Simulation summary

- (012)-oriented sodium tellurite surface [No. 14]: r2SCAN γ_surf 0.30 J/m²
- (40-1)-oriented intermetallic La2Pd4Al3 surface [No. 12]: r2SCAN (remark: perhaps lowered by a distortion) γ_surf 0.86 J/m²